compound; symmetry; case; method; remark; result
Mg2Rh6C; Fm-3m; (111) facet, 18.1 Å thin film; r2SCAN meta-GGA; -; near-Fermi-level density of states (DOS, window half-width ≈ 0.2 eV) 0.730 states/eV per atom
AgIn4; I4/m; -; HISS; -; near-Fermi-level density of states (DOS, window half-width ≈ 0.2 eV) 0.376 states/eV per atom
Pt4In; I4/m; -; mBEEF; -; near-Fermi-level density of states (DOS, window half-width ≈ 0.2 eV) 1.066 states/eV per atom
BaPtAuBi2; P21/m; (100) facet, 10.0 Å thin film; r²SCAN+SOC; -; near-Fermi-level density of states (DOS, window half-width ≈ 0.2 eV) 0.432 states/eV per atom
Ca2Ni2Zn; Immm; (100) surface, 4.1 Å film; HSE06 hybrid DFT; -; near-Fermi-level density of states (DOS, window half-width ≈ 0.2 eV) 0.294 states/eV per atom
Y3PTe2; P-3m1; (10-10) facet, 7.1 Å thin film; DFT (PBEsol); -; near-Fermi-level density of states (DOS, window half-width ≈ 0.2 eV) 0.846 states/eV per atom
L12 NbRh3; -; (311) facet, 7.0 Å thin film; vdW-DF3-opt1; -; near-Fermi-level density of states (DOS, window half-width ≈ 0.2 eV) 1.079 states/eV per atom
Hf4FeSi; P4/mcc; (101) facet, 8.2 Å thin film; mBEEF; -; near-Fermi-level density of states (DOS, window half-width ≈ 0.2 eV) 1.016 states/eV per atom
Ir2Rh7; P-31m; -; r2SCAN meta-GGA; -; near-Fermi-level density of states (DOS, window half-width ≈ 0.2 eV) 1.167 states/eV per atom
Mg3Y3Au2Cu; P-62m; -; WC; -; near-Fermi-level density of states (DOS, window half-width ≈ 0.2 eV) 0.793 states/eV per atom
CoNi2Al4; R-3m; (0001) surface, 12.9 Å film; HISS; -; near-Fermi-level density of states (DOS, window half-width ≈ 0.2 eV) 0.119 states/eV per atom
Sc2Ru3Al; Cmmm; -; PBEsol+SOC; -; near-Fermi-level density of states (DOS, window half-width ≈ 0.2 eV) 0.879 states/eV per atom
MnCoPtAl; F-43m; (110) surface, 8.4 Å film; r2SCAN meta-GGA; -; "near-Fermi-level density of states (DOS, window half-width ≈ 0.2 eV) 0.353 states/eV per atom; highest spin moment of any atom 4.024 Bohr magnetons"
Mg3Pd; -; (11-20)-cut slab, with a thickness of about 12 Å; HSE06 hybrid DFT; doubtful; near-Fermi-level density of states (DOS, window half-width ≈ 0.2 eV) 0.453 states/eV per atom
Sr4IrAu; P4/mmm; -; r²SCAN+SOC; -; near-Fermi-level density of states (DOS, window half-width ≈ 0.2 eV) 0.147 states/eV per atom
NbAu2; Cmcm; -; r²SCAN+SOC; -; near-Fermi-level density of states (DOS, window half-width ≈ 0.2 eV) 0.495 states/eV per atom
TiAuAl; -; (11-20)-cut slab, approximately 11 Å thick, with Sn on the outermost Al sites; v2-sregTM; -; "near-Fermi-level density of states (DOS, window half-width ≈ 0.2 eV) 0.725 states/eV per atom; spin polarization ratio near the Fermi energy 1.22 %; highest spin moment of any atom 0.485 Bohr magnetons"
Ca2Pd2Bi; C2/c; (100) surface, 19.4 Å film; r²SCAN+SOC; -; near-Fermi-level density of states (DOS, window half-width ≈ 0.2 eV) 0.296 states/eV per atom
Fe2PtPdNi2; P4/mmm; (101) facet, 7.7 Å thin film; DFT (PBEsol); -; "near-Fermi-level density of states (DOS, window half-width ≈ 0.2 eV) 1.013 states/eV per atom; spin polarization ratio near the Fermi energy -58.75 %; highest spin moment of any atom 3.009 Bohr magnetons"
HfGe2BiO8; -; (100)-cut slab, with a thickness of about 10 Å; HISS; -; near-Fermi-level density of states (DOS, window half-width ≈ 0.2 eV) 0.157 states/eV per atom
RhNiCuGa; -; (110)-cut slab, with a thickness of about 8 Å; HSE06 hybrid DFT; doubtful; near-Fermi-level density of states (DOS, window half-width ≈ 0.2 eV) 0.365 states/eV per atom
V8Ni; I4/mmm; -; HSE06 hybrid DFT; -; near-Fermi-level density of states (DOS, window half-width ≈ 0.2 eV) 0.654 states/eV per atom
LuFe4Ge2; -; (100)-cut slab, with a thickness of about 10 Å; HSE06 hybrid DFT; -; "near-Fermi-level density of states (DOS, window half-width ≈ 0.2 eV) 0.406 states/eV per atom; spin polarization ratio near the Fermi energy -16.94 %; highest spin moment of any atom 3.136 Bohr magnetons"
Ca4Mg; I4/m; (100) facet, 9.6 Å thin film; HSE06 hybrid DFT; -; near-Fermi-level density of states (DOS, window half-width ≈ 0.2 eV) 0.938 states/eV per atom
Pt4NiCu4; I4/mmm; (001) facet, 7.3 Å thin film; DFT-LDA; -; near-Fermi-level density of states (DOS, window half-width ≈ 0.2 eV) 1.083 states/eV per atom
YZrGe; I4/mmm; (100) surface, 8.2 Å film; HSE12s; -; near-Fermi-level density of states (DOS, window half-width ≈ 0.2 eV) 1.006 states/eV per atom
Ti; R-3m; (11-20) facet, 5.8 Å thin film; DFT-LDA; -; near-Fermi-level density of states (DOS, window half-width ≈ 0.2 eV) 1.380 states/eV per atom
Ru6Pt; R-3m; (11-20) facet, 5.4 Å thin film; HSE06 hybrid DFT; -; near-Fermi-level density of states (DOS, window half-width ≈ 0.2 eV) 0.891 states/eV per atom
Mg2IrZn2; C2/c; -; BLYP; -; near-Fermi-level density of states (DOS, window half-width ≈ 0.2 eV) 0.377 states/eV per atom
Ni3ZnAl2; P4/mmm; -; r²SCAN-L; -; near-Fermi-level density of states (DOS, window half-width ≈ 0.2 eV) 0.467 states/eV per atom
SrAu4ZnIn; I-4m2; (100) facet, 7.1 Å thin film; DFT (PBEsol); doubtful; near-Fermi-level density of states (DOS, window half-width ≈ 0.2 eV) 0.325 states/eV per atom
Hf4MoPd; P4/mmm; (101) facet, 9.4 Å thin film; rMS-RPBEl; -; near-Fermi-level density of states (DOS, window half-width ≈ 0.2 eV) 1.250 states/eV per atom